Simulation summary

When Si3N4 (P63/m, #176) (β-Si3N4 type, [0001] tension, other stress components relaxed) is calculated with r2SCAN, the separation of the silicon–nitrogen neighbours most extended by the load at 12.5% applied tensile strain is 1.842 Å, the separation of the silicon–nitrogen neighbours most extended by the load at 15% applied tensile strain is 1.865 Å, the separation of the silicon–nitrogen neighbours most extended by the load at 17.5% applied tensile strain is 1.888 Å, the separation of the silicon–nitrogen neighbours most extended by the load at 20% applied tensile strain is 1.911 Å, the separation of the silicon–nitrogen neighbours most extended by the load at 22.5% applied tensile strain is 1.930 Å and the separation of the silicon–nitrogen neighbours most extended by the load at 25% applied tensile strain is 1.949 Å.